Simulation summary

* wurtzite AlN, Ca_Al, charge +1, spin 1, about Cs symmetry, nucleus: N with 3 Al at 1.91 to 1.94 Å and 1 Ca at 2.23 Å, with the most spin, mean of 2 alike: r2SCAN on HSE06 geometries ¹⁴N nuclear quadrupole coupling constant 4.66 MHz, Voronoi spin population of the atom 0.687 electrons